First-principles data

ScO(OH) (Cmc21) by r²SCAN+rVV10 → theoretical density 3.09 g/cm^3, energy above the convex hull of competing phases 15 meV per atom, cohesive energy of the solid 5.91 eV atom⁻¹; vs expt.: ScO(OH) (orthorhombic, Cmcm): density 3020 kg/m³, or 3.02 g/cm³
trigonal NiMnS2 (P3m1) by r2SCAN meta-GGA → theoretical density 4.21 g/cm^3, energy above the convex hull of competing phases 119 meV per atom, cohesive energy of the solid 4.13 eV atom⁻¹
monoclinic Ag2ZnO2 (C2/c) by r2SCAN meta-GGA → theoretical density 6.26 g/cm^3, cohesive energy of the solid 3.22 eV atom⁻¹
monoclinic manganese tungsten oxide (C2) by r²SCAN+U → theoretical density 6.15 g/cm^3, energy above the convex hull of competing phases 49 meV per atom; vs expt.: MnWO4 (huebnerite, P2/c): density 7.2 g/cm³ (mineral, from specific gravity)